DFT results

Zr2N2O (I4/mmm, no. 139), (100) face, film 12.0 angstroms in thickness by LDA => ionization potential 5.1 eV
Cu2HgGeS3Te (Cm, no. 8), (010) face, film 7.9 angstroms in thickness by BEEF-vdW => ionization potential 5.7 eV
InAl2N3 (Imm2, no. 44), (010) face, film 14.6 angstroms in thickness by optB86b-vdW => ionization potential 5.9 eV
nickel(IV) oxide, S atom occupying an O lattice site in a sheet, sublattice concentration 1/24 by HSEsol (remark: doubtful) => ionization potential 9.1 eV
In4P3As (R3m, no. 160), (11-20) face, film 4.2 angstroms in thickness by PBEsol => ionization potential 5.3 eV
ullmannite-type IrSbS, (001) face, film 6.0 angstroms in thickness by HISS => ionization potential 5.5 eV
MgSO4 (I41/amd), (110) surface, 11.6 Å film by LDA => ionization potential 8.3 eV
GaCl (C2/m), sheet, 2 layers by rVV10 => ionization potential 5.0 eV
Na2Li2CaBi2 (R-3m), (11-20) surface, 12.3 Å film by r2SCAN+D3(BJ)-ATM => ionization potential 3.9 eV
Ba2H3I (P-3m1, no. 164), (11-20) face, film 8.9 angstroms in thickness by LDA => ionization potential 3.9 eV
TiP2S6 (R3), sheet, 1 layer by EV93 => ionization potential 6.2 eV
lithium aluminum diselenide (I-42d, no. 122), (110) face, film 8.3 angstroms in thickness by LDA => ionization potential 6.3 eV
Pb2CdSTe2 (P-3m1), (11-20) surface, 4.3 Å film by HSE06 => ionization potential 5.4 eV
LiBaAlF6 (P312, no. 149), (11-20) face, film 5.1 angstroms in thickness by r²SCAN => ionization potential 8.4 eV
YInV2O8 (I-4m2, no. 119), (100) face, film 10.5 angstroms in thickness by HISS => ionization potential 9.1 eV
CaRu2O6 (P-31m, no. 162), (11-20) face, film 5.2 angstroms in thickness by HSE06 => ionization potential 5.3 eV